First-principles data

rVV10 predicts that a neutral Se-on-Te antisite (Se_Te) (site 2 of 3) in ordered GaTe0.375Se0.625 (Pm) (32-site supercell, all Δμ = 0 relative to the elemental phases) has a formation enthalpy of -0.56 eV.

PBEsol gives Pb4Sb2O (I4mm) a ΔEf of -0.25 eV/atom.

HSEsol gives the (110) surface of Mn2Fe3Pd3Ni2 (P4mm) (3.8 Å film) (remark: not the ground state) a density of states within about 0.2 eV of the Fermi energy of 0.252 states/eV per atom, a spin polarization near EF of -28.63 % and a maximum local spin moment of 4.517 Bohr magnetons.

PBEsol+D3(BJ) gives SrZnGa2Sn intermetallic (Imm2) (remark: doubtful: it includes the strain energy of another functional's geometry) a ΔEf of -0.42 eV/atom.

r2SCAN predicts that the (110) surface of SrCuTaS4 (P21/m) (9.2 Å film) has a γ_surf of 0.38 J m-2.

BEEF-vdW predicts that substitutional As on the Cd site (As_Cd) in wurtz-stannite Ag2CdSiS4 (1 out of 4) has a total magnetization of the cell of 0.999 Bohr magnetons and a maximum local spin moment of 0.338 Bohr magnetons.

r2SCAN predicts that YTi2Al4 (I4/mmm) has a unit cell dimension a of 6.868 Å, a cell length c of 5.434 Å, a density of 3.790 g/cm3, a mean nearest-neighbour distance of 2.733 Å and a minimum nearest-neighbour distance of 2.684 Å.

PBEsol gives a neutral B interstitial in MoCuAl10 (P-1) (36-atom cell) a density of states within about 0.4 eV of the Fermi energy of 0.448 states/eV per atom.

PBEsol predicts that Ba3Sr3AgZn2 intermetallic (P31m) has a density of states within about 0.4 eV of the Fermi energy of 1.183 states/eV per atom.

PBEsol gives the (11-20) surface of ZrTiPt2Si2 (R3m) (8.4 Å film) a γ_surf of 2.20 J m-2.

r2SCAN+D3(BJ) predicts that a nanosheet of AlPSiS (P3m1) (3 ML) (remark: doubtful: the gap is so narrow that the bands may be inverted) has a directionally averaged hole effective mass (harmonic mean) of 4.117 m0.

r2SCAN predicts that a neutral Sc-on-Nb antisite (Sc_Nb) in scandium niobium cobalt antimonide (ScNbCo2Sb2) (Pmn2_1) (24-atom simulation cell) (remark: doubtful: the moment doesn't fit the electron count, so bands are partly filled on this k-mesh) has a total magnetization of the cell of 1.253 Bohr magnetons and a maximum local spin moment of 0.215 Bohr magnetons.

PBEsol gives a (0001) film of Rh2In3 (about 11 Å thick, with Al for the outermost In) a work function Φ of 4.63 eV.

mBEEF predicts that a (010)-oriented InGa2BAs4 surface (Cm) (9.8 Å slab) (remark: doubtful: it includes the strain energy of another functional's geometry) has a γ_surf of 0.42 J m-2.

HSE06 predicts that the (100) surface of rubidium chromium iodide (RbCrI3) (C2/m) (6.8 Å slab) (remark: doubtful: the cell's symmetry or starting geometry may have kept it from a lower structure) has a γ_surf of 0.08 J m-2.

PBEsol gives a neutral vacant Se site (Va_Se) (site 3 of 4) in magnesium lead selenide (MgPb2Se3) (P-3m1) (48-site supercell, all Δμ = 0 relative to the elemental phases) a formation enthalpy of 1.92 eV.

PBEsol+SOC gives Ru5Rh3Pt2 (P3m1) a density of states within about 0.4 eV of the Fermi energy of 1.181 states/eV per atom.

SCAN+rVV10 gives a nanosheet of indium bismuth telluride (InBi2Te4) (R-3m) (1 monolayer) a density of states within about 0.2 eV of the Fermi energy of 0.509 states/eV per atom.

mBEEF predicts that a neutral vacant Cr site (Va_Cr) (3-fold site) in Cr5B2Ge (I4/mcm) (32-atom simulation cell) has a density of states within about 0.4 eV of the Fermi energy of 0.837 states/eV per atom.

PBEsol predicts that Zr6Ga2Al (P-62m) has a density of states within about 0.2 eV of the Fermi energy of 1.190 states/eV per atom, a shear modulus (VRH average) of 37.87 GPa, a Young's modulus (Voigt–Reuss–Hill average) of 102.0 GPa, a second-order elastic constant C11 of 167.6 GPa, a second-order elastic constant C12 of 77.30 GPa and a second-order elastic constant C13 of 92.38 GPa.

r2SCAN gives substitutional Ti on the Al site (Ti_Al) in CsCl-type FeAl (1 out of 16) (remark: doubtful) a density of states within about 0.4 eV of the Fermi energy of 0.564 states/eV per atom, a spin polarization near EF of -34.61 %, a total magnetization of the cell of 10.68 Bohr magnetons and a maximum local spin moment of 2.020 Bohr magnetons.

r2SCAN predicts that the (10-10) surface of palladium nickel germanide (PdNiGe) (P-62m) (5.4 Å slab) has a calculated band gap of 0.00 eV.

HSE06 predicts that the (100) surface of Sc2ZrAl5 intermetallic (I4/mmm) (8.2 Å slab) has a density of states within about 0.2 eV of the Fermi energy of 0.333 states/eV per atom.

optB88-vdW gives a (100)-oriented Ag2GeS2Te surface (Imm2) (6.2 Å slab) (remark: doubtful: it includes the strain energy of another functional's geometry) a γ_surf of 0.43 J m-2.

SevenNet-0 (machine-learned potential) gives Sr2Li3AgAl2Se8 (P2) (remark: doubtful) a compression modulus of 29 GPa.

TASK predicts that substitutional Ni on the Ga site (Ni_Ga) in TlSe-type In0.5Ga0.5Te (1 out of 8) (remark: doubtful: the moment doesn't fit the electron count, so bands are partly filled on this k-mesh) has a total magnetization of the cell of 2.182 Bohr magnetons and a maximum local spin moment of 1.224 Bohr magnetons.

PBEsol gives Cu substituting for Ni in MgTiNi4 (F-43m) (1 in 16) a density of states within about 0.4 eV of the Fermi energy of 0.837 states/eV per atom.

HSE06 gives Sb2Ge2O7 (C2/m) a density of 5.488 g/cm3, a mean nearest-neighbour distance of 1.823 Å, a unit cell dimension a of 7.214 Å, a unit-cell edge length b of 8.712 Å, a cell length c of 4.870 Å and an angle between the a and c axes of the conventional cell of 98.07 degrees.

r2SCAN gives the (100) surface of BaMg2AuZn (I4mm) (4.5 Å film) a mean nearest-neighbour distance of 2.745 Å, a geometric slab thickness excluding atomic radii of 3.143 Å and a minimum nearest-neighbour distance of 2.541 Å.

r2SCAN gives Ta substituting for Y in LaYPd6 (P4/mmm) (1 in 4) (remark: doubtful) a substitution energy of 1.56 eV.

HSE06 predicts that the (100) surface of YAu3Ga2 intermetallic (C2/m) (15.2 Å slab) has a work function Φ of 4.49 eV.

HSE06 gives the (010) surface of Co2P2O7 (P21/c) (14.5 Å film) (remark: not the ground state) a net magnetic moment μ of 0.55 μB per atom.